First-principles data

O vacancy with 2 N in place of 2 O beside it near the interface of amorphous Al2O3 on bixbyite In2O3(001), in bixbyite In$_{2}$O$_{3}$, 0.0 Å from interface 1
functional: r2SCAN
remark: one site in one model; one charge is only metastable; the defect moves or rebonds away from this site; includes a wider rearrangement of the stack; the same calculation in HSE06 missed its lab check
thermodynamic charge transition level ε(+3/0) above the valence-band maximum of bixbyite In$_{2}$O$_{3}$: 2.11 eV
thermodynamic charge transition level ε(+2/+1) above the valence-band maximum of bixbyite In$_{2}$O$_{3}$: 3.05 eV